Computed values

| compound | symmetry | system | theory | remark | energy of substitution [eV] |
|---|---|---|---|---|---|
| TiAl2 | I41/amd | Ta substituting for Ti, 1 in 8 | PBEsol | - | 0.57 |
| Nb5Se4 | I4/m | Ce-for-Nb substitution (Ce(Nb)) (12-fold site), 1 in every 15 substituted | r2SCAN | - | 1.06 |
| LiNbO3-type zinc metastannate | R3c | Sc-for-Zn substitution (Sc(Zn)), 1 in every 8 substituted | r2SCAN | - | -3.96 |
| W3Ta3C2N4 | P3m1 | P-for-N substitution (P(N)) (site 3 of 4), 1 in every 16 substituted | HSE06 | - | 2.65 |
| L12 Ni3Pt | Pm-3m | Ir-for-Pt substitution (Ir(Pt)), 1 in every 8 substituted | SevenNet-l3i5 (machine-learned potential) | - | 0.48 |
| Al3ZnAg4Sr2 | P-4m2 | Ge-for-Al substitution (Ge(Al)) (4-fold site), 1 in every 12 substituted | r2SCAN+D3(BJ)-ATM+SOC | doubtful: it includes the strain energy of another functional's geometry | -0.24 |
| SnGe5Te6 | Pm | C substituting for Ge (site 3 of 3), 1 in 10 | PBEsol | - | 4.24 |
| 2H-niobium diselenide | - | Hf-for-Nb substitution (Hf(Nb)), 1 in every 8 substituted | N12 | doubtful: it includes the strain energy of another functional's geometry | -0.28 |
| B2 NiMn | Pm-3m | Pb substituting for Mn, 1 in 16 | vdW-DF-cx | doubtful: it includes the strain energy of another functional's geometry | 1.06 |
| Li3Cs3As2 | R-3m | Sn-for-As substitution (Sn(As)), 1 in every 8 substituted | r2SCAN | doubtful: it includes the strain energy of another functional's geometry | 2.09 |
| Sc4YMgSe8 | R3m | Cl-for-Se substitution (Cl(Se)) (next to 1 Mg and 3 Sc), 1 in every 16 substituted | SevenNet-0 (machine-learned potential) | - | -0.04 |
| MoCS | Cmc21 | Cl-for-S substitution (Cl(S)), 1 in every 12 substituted | BLYP | doubtful: it includes the strain energy of another functional's geometry | 1.82 |
| MnSc3Mg2S8 | R-3m | Na-for-Mg substitution (Na(Mg)), 1 in every 4 substituted | PET-OMat-S (machine-learned potential) | - | 1.12 |
| bismuth ferrite | R-3 | Zn-for-Bi substitution (Zn(Bi)), 1 in every 8 substituted | vdW-DF-cx | doubtful: it includes the strain energy of another functional's geometry | -2.87 |
| Zn8Pd4Y | C2/m | Mg-for-Zn substitution (Mg(Zn)) (12-fold site), 1 in every 16 substituted | PET-OMat-S (machine-learned potential) | - | -0.08 |
| hexagonal-diamond germanium | - | substitutional Pt impurity (Pt(Ge)), 1 in every 36 substituted | r2SCAN+SOC | - | 0.41 |
| AuCo2Te4 | I41/amd | Br-for-Te substitution (Br(Te)), 1 in every 16 substituted | r2SCAN+SOC | doubtful: it includes the strain energy of another functional's geometry | 0.18 |
| fluorite calcium fluoride | - | W-for-Ca substitution (W(Ca)), 1 in every 8 substituted | vdW-DF2 | doubtful: it includes the strain energy of another functional's geometry | 10.77 |
| RuLaMg | P31m | Ni-for-Ru substitution (Ni(Ru)) (next to 3 La and 6 Mg), 1 in every 9 substituted | MACE-MPA-0 (machine-learned potential) | - | -0.52 |
| Cd5MgS4Te2 | P3m1 | Sb-for-Te substitution (Sb(Te)) (next to 4 Cd), 1 in every 8 substituted | r2SCAN | - | 1.46 |
| GaIn6P5As2 | Cm | Sb-for-As substitution (Sb(As)) (site 1 of 2), 1 in every 6 substituted | PBEsol | - | 0.56 |
| Ga2PAs | Pm | S-for-P substitution (S(P)) (site 1 of 4), 1 in every 8 substituted | PET-OMat-S (machine-learned potential) | - | 0.00 |
| SnPb5S3Se3 | Pmm2 | Cl-for-S substitution (Cl(S)) (site 1 of 3), 1 in every 12 substituted | r2SCAN | doubtful | -0.45 |
| Cu2VNbGe4 | P4mm | Ta-for-vanadium substitution (Ta(V)), 1 in every 4 substituted | LDA | doubtful: it includes the strain energy of another functional's geometry | -0.14 |
| LaCrS3 | Pnma | P substituting for S (next to 2 Cr), 1 in 24 | BEEF-vdW | doubtful: it includes the strain energy of another functional's geometry | 1.86 |
| Ga7P6As | Cm | Sb-for-P substitution (Sb(P)) (site 1 of 6), 1 in every 12 substituted | LDA | doubtful: it includes the strain energy of another functional's geometry | 0.83 |
| InSc3N4 | Pmmn | Mn-for-Sc substitution (Mn(Sc)) (site 2 of 3), 1 in every 12 substituted | HSE06 | - | 4.07 |
| melilite-type CuBa2Ge2O7 | - | F-for-O substitution (F(O)) (next to 2 Ge), 1 in every 28 substituted | HSE06 | doubtful: it includes the strain energy of another functional's geometry | 1.03 |
| MoW3S5Te3 | Pm | N-for-S substitution (N(S)) (site 4 of 5), 1 in every 10 substituted | PBEsol | doubtful: it includes the strain energy of another functional's geometry | 0.85 |
| ZrCu2Tl2S4 | P-1 | Se-for-S substitution (Se(S)) (3-fold site), 1 in every 12 substituted | HSE06 | - | 0.22 |
| wurtzite ZnSe | P63mc | Be substituting for Zn, 1 in 24 | PBEsol | - | -0.13 |
| silver aluminum telluride | I-42d | Ir-for-Ag substitution (Ir(Ag)), 1 in every 10 substituted | r2SCAN | - | 2.56 |